{"compound": "KCuHfS3", "space_group": "Cmcm", "method": "r²SCAN", "net magnetic moment μ [Bohr magnetons per atom]": 0.00}
{"compound": "ZnSnSbP", "space_group": "Cc, No. 9", "method": "r2SCAN+rVV10", "net magnetic moment μ [Bohr magnetons per atom]": 0.00}
{"compound": "Ca3Ti2O7", "space_group": "Cmc21, No. 36", "method": "r2SCANh", "net magnetic moment μ [Bohr magnetons per atom]": 0.00}
{"compound": "NdP5", "space_group": "P21/m, No. 11", "method": "r²SCAN", "remark": "4f moments left out", "net magnetic moment μ [Bohr magnetons per atom]": 0.00}
{"compound": "Sr2AuSb", "space_group": "Fm-3m, No. 225", "method": "r2SCAN+rVV10", "net magnetic moment μ [Bohr magnetons per atom]": 0.00}
{"compound": "TaCuAl", "space_group": "Amm2, No. 38", "method": "r²SCAN", "net magnetic moment μ [Bohr magnetons per atom]": 0.00}
{"compound": "omeiite (OsAs2)", "method": "HSE", "net magnetic moment μ [Bohr magnetons per atom]": 0.00}
{"compound": "Mn4O(PO4)2", "space_group": "P21/c, No. 14", "method": "r2SCAN+U", "net magnetic moment μ [Bohr magnetons per atom]": 0.00}
{"compound": "Sr2Cu2VF12", "space_group": "P-1", "method": "r2SCAN+U", "net magnetic moment μ [Bohr magnetons per atom]": 0.00}
{"compound": "Ba3Cr2WO9", "space_group": "P63/mmc, No. 194", "method": "r²SCAN", "net magnetic moment μ [Bohr magnetons per atom]": 0.00}
{"compound": "K3Cr11S18", "space_group": "C2/m", "method": "r²SCAN", "net magnetic moment μ [Bohr magnetons per atom]": 0.00}
{"compound": "Pd4AuBi", "space_group": "P4/mmm, No. 123", "method": "r²SCAN", "net magnetic moment μ [Bohr magnetons per atom]": 0.00}
{"compound": "Rb2Au5In3", "space_group": "Ibam", "method": "r²SCAN", "net magnetic moment μ [Bohr magnetons per atom]": 0.00}
{"compound": "SrCo2Ge2", "space_group": "I4/mmm", "method": "r²SCAN", "net magnetic moment μ [Bohr magnetons per atom]": 0.00}
{"compound": "molybdenum monocarbide", "space_group": "F-43m, No. 216", "method": "r²SCAN", "net magnetic moment μ [Bohr magnetons per atom]": 0.00}
{"compound": "Al2VO5", "space_group": "Cmcm", "method": "r2SCAN+U", "remark": "the magnetic order is undecided", "net magnetic moment μ [Bohr magnetons per atom]": 0.12}
{"compound": "Ag2CdSiTeS3", "space_group": "Cm, No. 8", "method": "r²SCAN", "net magnetic moment μ [Bohr magnetons per atom]": 0.00}
{"compound": "ScAsO3", "space_group": "R3m", "method": "r²SCAN", "net magnetic moment μ [Bohr magnetons per atom]": 0.00}
{"compound": "natroxalate (sodium oxalate)", "method": "r2SCAN+rVV10", "net magnetic moment μ [Bohr magnetons per atom]": 0.00}
{"compound": "normal spinel magnesium aluminate", "method": "SCAN", "net magnetic moment μ [Bohr magnetons per atom]": 0.00}
{"compound": "orthorhombic MnCoSi", "space_group": "Pnma", "method": "r²SCAN", "net magnetic moment μ [Bohr magnetons per atom]": 1.32}
{"compound": "SrGa2Se4", "space_group": "Cccm", "method": "r²SCAN", "net magnetic moment μ [Bohr magnetons per atom]": 0.00}
{"compound": "Ru3Al2Si4", "space_group": "Cmcm, No. 63", "method": "r²SCAN", "net magnetic moment μ [Bohr magnetons per atom]": 0.00}
{"compound": "MgFeCrO4", "space_group": "Imma, No. 74", "method": "HSE", "net magnetic moment μ [Bohr magnetons per atom]": 0.29}